Calculated properties

HSE06 gives a neutral arsenic vacancy (site 4 of 8) in In3Ga3Al2As8 in R3m (64-atom cell) a computed widest band gap in the vicinity of the Fermi level of 0.310 eV and a computed energy separation between the highest filled and lowest empty states of 0.000 eV. r²SCAN predicts that a neutral arsenic vacancy (site 1 of 2) in Sc4As2SeS in P2/m (32-atom cell, from the pure elements) has a defect formation energy of 3.80 eV. PET-MAD-S 1.6 (machine-learned potential) predicts that the (110) surface of VMo in Pm-3m (8.6 Å film) has a specific surface energy of 2.87 J/m². SevenNet-l3i5 (machine-learned potential) gives a (11-20)-oriented La2CoCuO6 surface in R-3 (8.2 Å film) a specific surface energy of 0.53 J/m². r²SCAN predicts that neutral cobalt on the hafnium site in HfCo2 in Fd-3m (24-atom cell) has a mean density of states in a window of roughly ±0.4 eV centred on EF of 0.856 states/eV per atom, a spin polarization near the Fermi level of -42.04 %, a net spin magnetic moment per cell of 19.96 μB and a largest local spin magnetic moment μ_spin of 1.764 μB. HSEsol gives LaIr2Zn2B in P4/mmm a mean density of states in a window of roughly ±0.4 eV centred on EF of 0.228 states/eV per atom. r²SCAN gives a gallium atom occupying a cobalt lattice site (12-fold site) in Co4Al5Si in P-1 (1 in 12) an a-axis length of 4.004 Å, a lattice constant b of 5.519 Å, a lattice constant c of 6.340 Å, an average bond length at the dopant site (12 nearest neighbors) of 2.623 Å and a relative change in volume per atom of 2.317 %. PBEsol gives a phosphorus atom occupying a selenium lattice site (next to 2 Cd and 2 Zn) in Cd2Zn3Se2Te3 in Cm (1 in 6) a computed widest band gap in the vicinity of the Fermi level of 0.851 eV and a computed energy separation between the highest filled and lowest empty states of 0.000 eV. r2SCAN+D3(BJ) gives Mg3SnSe4 in I-42m an E_form of -1.08 eV/atom. r2SCAN-L gives Co6AgIrAl8 in Pm-3m a mean density of states in a window of roughly ±0.4 eV centred on EF of 0.397 states/eV per atom and a spin polarization near the Fermi level of 36.34 %. HSE06 gives a neutral In-on-Al antisite (5-fold site) in Sc3InAl2N6 in Cm (36-atom cell, from the pure elements) (remark: doubtful: it includes the strain energy of another functional's geometry) a defect formation energy of 3.02 eV. MACE-MPA-0 (machine-learned potential) gives Ti8Ta4Co3Ni in I4/mmm a transverse elastic wave velocity in the polycrystal of 1.890 km/s and a Debye temperature derived from elastic moduli of 256.3 K. r2SCAN+rVV10 gives a neutral tellurium vacancy (site 1 of 3) in Pb7S3SeTe3 in Cm (42-atom cell) a computed widest band gap in the vicinity of the Fermi level of 0.438 eV and a computed energy separation between the highest filled and lowest empty states of 0.181 eV. r2SCAN+SOC predicts that a (101)-oriented Mg4Y5Zn surface in P4/mmm (10.8 Å film) has a mean density of states in a window of roughly ±0.2 eV centred on EF of 1.093 states/eV per atom. r²SCAN predicts that LaYAgAl in P4mm has an E_form of -0.38 eV/atom. vdW-DF3-opt2 gives an arsenic atom occupying a tellurium lattice site (site 3 of 3) in a sheet of HfZr2Se3Te3 (1 in 9) (remark: doubtful) a work function Φ of 5.45 eV.